Calculated properties

K$_{3}$Cd$_{2}$SbO$_{6}$ (#12), (10-1) slab by DFT-r2SCAN → surface energy 0.6 J/m2
Sr2Pd2Cd (Immm) by DFT-r2SCAN → density 6.53 g/cm³, energy above competing phases -6 meV/atom, cohesive energy 3.18 eV/atom, states at Fermi level 0.45 per eV per atom
hausmannite (Mn$_{3}$O$_{4}$) by HSE06, on the structure from r2SCAN, of the electrons alone, at long wavelengths → birefringence 0.290, refractive index 2.176 [observed: size of the birefringence 0.31 (hausmannite, at 589 nm, uniaxial negative), refractive index 2.45 (hausmannite)]
chalcopyrite CdGeAs$_{2}$ by r2SCAN+rVV10 → density 5.58 g/cm³, energy above competing phases -15 meV/atom, cohesive energy 3.01 eV/atom [observed: density 5.58 g/cm³ (single crystal, 298 K)]
TlAc$_{3}$O$_{6}$ (#36), (110) slab by DFT-r2SCAN → surface energy 0.8 J/m2
CaVO2 (R-3m) by Boltzmann equation in the hybrid HSE06 (remark: without scattering by spins) → ratio of the best direction's lattice thermal conductivity to the worst's at 300 K by the Boltzmann equation in HSE06 1.25, lattice thermal conductivity in its worst direction at 300 K by the Boltzmann equation in HSE06 23.81 W/(m K), mean lattice thermal conductivity in HSE06 at 300 K 27.8 W/(m K)
AgCu$_{2}$SbS$_{4}$ (#82) by r2SCAN+rVV10 → shear modulus 22 GPa, Young's modulus 59 GPa
AgAl$_{3}$As$_{2}$Te$_{2}$ (#115) by Meep, on r2SCAN with the gap of HSE06 → efficiency of a flat lens's zone at 365 nm 18.8 %
MgMo$_{2}$O$_{5}$ (#63) by r2SCAN+U → density 4.89 g/cm³, energy above competing phases 95 meV/atom
Ba$_{4}$BiAsO (#107) by r2SCAN+rVV10 → shear modulus 20 GPa, Young's modulus 51 GPa
TbOsB2 (Pnma), (101) surface by DFT-r2SCAN → work function 2.4 eV
Zr$_{2}$Mo$_{2}$C$_{3}$ (#12) by r2SCAN, quasi-harmonic to first order → mean linear thermal expansion at 300 K by r2SCAN 5.3 10⁻⁶/K, mean linear thermal expansion from 300 to 1000 K by r2SCAN 6.36 10⁻⁶/K, mean Grüneisen parameter at 300 K by r2SCAN 1.35, thermal pressure coefficient at 300 K by r2SCAN 3.26 MPa/K
B27 HfB by DFT-r2SCAN → width of the hyperbolic range of photon energy 0.00 eV, chroma C* 1, lightness L* 71, redness a* 0.00, yellowness b* 1, least plasma energy over polarisations 3.86 eV
Cu$_{2}$BeSiTe$_{4}$ (#121) by r2SCAN+rVV10 → lowest optical vibration at Γ 67 cm⁻¹, highest vibration at Γ, with the longitudinal shift 475 cm⁻¹, polar coupling factor 1/ε∞ − 1/ε0 0.00964
Li$_{4}$NpO$_{5}$ (#87), temperature: 300 by DFT-PBEsol → share of the heat-carrying phonons' scattering that is by four-phonon collisions at 300 K by the Boltzmann equation in PBEsol 10.0 %, free path beyond which half of the heat is carried at 300 K by the Boltzmann equation in PBEsol 23.1 nm
K3V3O8 (P-3m1), gap: HSE06, wavelength: 589, thickness: 500 by r2SCAN+U with independent particles and HSE06's gap, at long wavelengths → long-wave refractive index by independent particles 1.96, long-wave birefringence by independent particles 0.024